Computed values

[LDA] orthorhombic ordered Mg0.5Cd0.25Zn0.25Te0.5Se0.5 (Pmm2, orthorhombic) (remark: doubtful): hole effective mass m_h* harmonically averaged over directions = 0.302 mₑ
[TASK] monoclinic ordered NaIn0.5Al0.5SeS (C2, monoclinic): hole effective mass m_h* harmonically averaged over directions = 0.898 mₑ
[PBEsol] tetragonal barium strontium zirconium oxide (Ba4Sr2ZrO8) (I4/mmm, tetragonal): hole effective mass m_h* harmonically averaged over directions = 0.893 mₑ, G_H = 44.66 GPa, E_Hill = 113.9 GPa, maximum zone-centre phonon frequency ω_max of the modelled cell = 548.7 cm^-1, mixing energy relative to Sr6ZrO8 and Ba6ZrO8 in the Fm-3m structure = 28.67 meV per atom, polycrystalline Poisson's ratio ν (Hill average) = 0.275
[r2SCAN] rhombohedral HfSiC2 (R3m, rhombohedral) (remark: doubtful): hole effective mass m_h* harmonically averaged over directions = 1.095 mₑ
[vdW-DF3-opt2] trigonal BaSr2ZnSi2O8 (P-3m1, trigonal) (remark: doubtful): hole effective mass m_h* harmonically averaged over directions = 3.889 mₑ
[EV93] monoclinic ordered Rb0.5Na0.5TlBr0.5Cl1.5 (Pm, monoclinic) (remark: doubtful): hole effective mass m_h* harmonically averaged over directions = 1.468 mₑ
[HISS] tetragonal zirconium platinum antimonide (Zr3Pt4Sb4) (I-42m, tetragonal) (remark: doubtful): hole effective mass m_h* harmonically averaged over directions = 0.494 mₑ
[PBEsol] Mg3ZnO2S2 (Pmm2) (remark: doubtful): hole effective mass m_h* harmonically averaged over directions = 0.535 mₑ
[HSE06] tetragonal Cs2KOI (P4/mmm, tetragonal): hole effective mass m_h* harmonically averaged over directions = 1.016 mₑ
[PBEsol] tetragonal Tl2MnCl5Br (I4mm, tetragonal): hole effective mass m_h* harmonically averaged over directions = 0.897 mₑ, G_H = 9.03 GPa, E_Hill = 23.57 GPa, c11 = 34.41 GPa, c12 = 10.54 GPa, c13 = 15.64 GPa
[r2SCAN+D3(BJ)] SrZrV2O8 (P-3m1) (remark: doubtful): hole effective mass m_h* harmonically averaged over directions = 2.006 mₑ
[PBEsol] rhombohedral scandium indium oxide (Sc3InO6) (R-3, rhombohedral) (remark: doubtful): hole effective mass m_h* harmonically averaged over directions = 2.502 mₑ
[mTASK] trigonal B2Al4P5As (P3m1, trigonal): hole effective mass m_h* harmonically averaged over directions = 0.404 mₑ
[PBEsol] triclinic calcium magnesium aluminum selenide (CaMg2Al2Se6) (P1, triclinic): hole effective mass m_h* harmonically averaged over directions = 1.435 mₑ, G_H = 11.53 GPa, E_Hill = 30.82 GPa, maximum zone-centre phonon frequency ω_max of the modelled cell = 376.3 cm^-1, polycrystalline Poisson's ratio ν (Hill average) = 0.337, polycrystalline longitudinal sound velocity = 3.724 km/s
[PBEsol] orthorhombic ordered Cs0.25K0.25Rb0.5BrF (Amm2, orthorhombic): hole effective mass m_h* harmonically averaged over directions = 2.280 mₑ, G_H = 7.06 GPa, E_Hill = 19.04 GPa, maximum zone-centre phonon frequency ω_max of the modelled cell = 295.1 cm^-1, mixing energy relative to CsRbBr2F2 and KRbBr2F2 in the I4mm structure = 6.107 meV per atom, polycrystalline Poisson's ratio ν (Hill average) = 0.349
[PBEsol] orthorhombic CaGa2Se2Te2 (Cccm, orthorhombic) (remark: doubtful: two programs disagree under PBEsol): hole effective mass m_h* harmonically averaged over directions = 0.500 mₑ